Simulation summary

With rev-vdW-DF2, we obtain for the Ru(CH3C(CH)C(CH2)CH3) moiety bound to the (10-11) face of elemental ruthenium a nearest-neighbour distance from adsorbate Ru to surface Ru of 2.41 angstrom, a nearest surface Ru distance from adsorbate C of 2.06 angstrom, a nearest surface Ru distance from adsorbate H of 1.88 angstrom, an internal C-H bond length of the adsorbate of 1.19 angstrom, a maximum C-C bond length within the adsorbate of 1.52 angstrom and a longest Ru–C bond in the adsorbed species of 2.28 angstrom.